First-principles data

At the GLLB-SC level, ZnCa₂N₂ in I4/mmm (biaxially strained by +1.6% in the (001) plane) (remark: doubtful) shows an effective mass of electrons of 0.45 m₀.